Compound	Case	Method	Remark	Result
Σ3 ATGB with boundary planes (441) and (225) and tilt axis [1-10] in cubic rock-salt TiN	-	PBEsol	not checked against measurements; the cut leaves faces that lie above the crystal's plain ones	interfacial work of separation 4.94 J m-2
[1-10] symmetric tilt Σ33(118) GB in body-centred cubic Ta	-	r2SCAN	not checked against measurements	interfacial work of separation 4.47 J m-2
(31-43) twin in hcp Ti	-	RPBE	not checked against measurements; may depend on the cell's size; the boundary is a wide layer	interfacial work of separation 3.06 J m-2
junction of one Al-terminated and one Al2-terminated θ-CuAl2(110) electrode separated by a layer of N with an areal density of 11.5 atoms nm⁻²	from bottom to top, no twist between close-packed directions	RPBE	the same calculation in r2SCAN missed its lab check; an idealized interface; the parted faces rebuild	interface-stack work of separation, weakest plane 0.86 J m-2
Σ31 (7-32)[11-2] symmetric tilt grain boundary in fcc Ir	-	RPBE	not checked against measurements	interfacial work of separation 3.78 J m-2
junction of two fcc Rh(111) electrodes with 12.4 B atoms per nm² between them	listed bottom first, close-packed rows parallel across the junction, the two leads twinned	RPBE	the same calculation in r2SCAN missed its lab check; an idealized interface	interface-stack work of separation, weakest plane 3.25 J m-2
CSL Σ3 symmetric tilt grain boundary on (111), tilt axis [1-10], in fcc Au	-	PBEsol	not checked against measurements	interfacial work of separation 1.99 J m-2
Σ13 (320)[001] STGB in CsCl-type RhAl	-	PBEsol	not checked against measurements	interfacial work of separation 3.02 J m-2